DFT results

MS2 gives a 2D sheet of Ga4TeSeS2 (uniaxial strain of -1.5% parallel to the shortest primitive vector) (remark: doubtful) a valence band maximum below the vacuum level of 5.5 eV.

r2SCAN gives a 2D sheet of BiOI a valence band maximum below the vacuum level of 6.6 eV.

PBEsol predicts that a sheet of Ge2Bi2Se5 has a valence band maximum below the vacuum level of 5.4 eV.

r2SCAN predicts that a 2D sheet of ordered SnS0.5Se0.5 (remark: doubtful: it relaxed to a cell whose proportions differ from the given one's by over 8%) has a valence band maximum below the vacuum level of 4.8 eV.

r2SCAN predicts that a 2D sheet of ScGeBiTe4 (biaxially strained in plane by +1.5%) (remark: doubtful) has a valence band maximum below the vacuum level of 6.1 eV.

HSE12s predicts that a 2D sheet of ordered GeSe0.5Te0.5 (uniaxial strain of +3% parallel to the shortest primitive vector) (remark: doubtful) has a valence band maximum below the vacuum level of 4.5 eV.

HSE06 gives a 2D sheet of W3MoS7Se (remark: doubtful) a valence band maximum below the vacuum level of 6.0 eV.

PBEsol gives a 2D sheet of CdF2 a valence band maximum below the vacuum level of 8.7 eV.

HSE06 gives a sheet of NbSe2Cl2 (+1% uniaxial strain in its plane, at right angles to a shortest lattice vector) a valence band maximum below the vacuum level of 5.9 eV.

MS2 gives a 2D sheet of CdI2 a valence band maximum below the vacuum level of 6.6 eV.

r2SCAN predicts that a 2D sheet of Bi2O2ClBr (biaxially strained in plane by +1%) has a valence band maximum below the vacuum level of 7.7 eV.

optB86b-vdW gives a 2D sheet of WMoS3Se (uniaxial ΔL/L0 = +2% along the in-plane direction orthogonal to a shortest lattice vector) (remark: doubtful) a valence band maximum below the vacuum level of 6.0 eV.

r2SCAN predicts that a 2D sheet of PuCl3 has a valence band maximum below the vacuum level of 6.0 eV.

PBE0@PBE predicts that a sheet of Pt3S2Te2Se2 (-1% biaxial strain in its plane) has a valence band maximum below the vacuum level of 5.7 eV.

PBEsol+U predicts that a sheet of CrOCl (+1% uniaxial strain in its plane, at right angles to a shortest lattice vector) has a valence band maximum below the vacuum level of 6.9 eV.

rSCAN gives a 2D sheet of Sn2HfS6 a valence band maximum below the vacuum level of 7.0 eV.

r2SCAN predicts that a 2D sheet of VCl3 (in the TiCl3 lattice) has a valence band maximum below the vacuum level of 6.7 eV.

r2SCAN predicts that a 2D sheet of C3NH5I (in the C3NH5Br lattice) has a valence band maximum below the vacuum level of 6.7 eV.